Computed values

Compound & System & Functional & Force pulling the S atom back toward the surface at 8.45 fs [eV/Å] & Force pulling the S atom back toward the surface at 18.21 fs [eV/Å] & Force pulling the S atom back toward the surface at 30.67 fs [eV/Å] & Force pulling the S atom back toward the surface at 44.03 fs [eV/Å] & Force pulling the S atom back toward the surface at 68.84 fs [eV/Å] & Force pulling the S atom back toward the surface at 98.54 fs [eV/Å] \\
\hline
clean Cu(111) surface after addition of 9.1 S/nm² & recoil ejection of S from the surface, PKA: outermost S with 3 S–Cu bonds to the surface, E$_{PKA}$ = 6.884 eV, direction: outward normal, cell: 0.66 nm², temperature: 0 K, one trajectory & r2SCAN molecular dynamics & 3.27 & 4.00 & 2.48 & 1.77 & 0.81 & 0.38 \\